First-principles data

crystal & system & functional & remark & isotropic ²⁹Si hyperfine coupling a [MHz] & axial ²⁹Si hyperfine coupling b (A∥ = a + 2b) [MHz] \\
\hline
c-elemental silicon & pair made of a carbon interstitial defect and a substitutional platinum impurity, charge +1, spin 1/2, about Cs symmetry, nucleus: Si with 1 C at 1.81 Å, 3 Si at 2.34 to 2.44 Å and 1 Pt at 2.45 Å, 1.81 Å from the atom with the most spin & DD-PBE0 on HSE06 geometries & the isotropic part lacks core polarization & 26.6 & -1.21 \\